DFT results

Within HSE06 hybrid DFT, cubic K₃NaZrO₄ (space group P4̄3m) is found to have a ΔEf of -1.76 eV per atom.

orthorhombic Ta₂RhIrSn₂ (space group Pmmn) was studied in r2SCAN+rVV10, where its volume per atom equals 17.1 A^3/atom.